DFT results

Task: estimate the PET-OMAD-S (machine-learned potential) result for GaAlNAs (R3m) (remark: without LO-TO splitting).
Answer: highest phonon wavenumber at q = 0 (without LO–TO splitting) 654 cm^-1

Task: estimate the PET-OMAD-S (machine-learned potential) result for Sn6PbSi3 (R3m) (remark: without LO-TO splitting).
Answer: highest phonon wavenumber at q = 0 (without LO–TO splitting) 331 cm^-1

Q: What does SevenNet-l3i5 (machine-learned potential) give for CaCdHgF6 (Imm2) (remark: without LO-TO splitting)?
A: The highest phonon wavenumber at q = 0 (without LO–TO splitting) is 353 cm^-1.

Q: What does DFT (r2SCAN) give for CsGeTlCl6 (P312) (remark: without LO-TO splitting)?
A: The highest phonon wavenumber at q = 0 (without LO–TO splitting) is 243 cm^-1.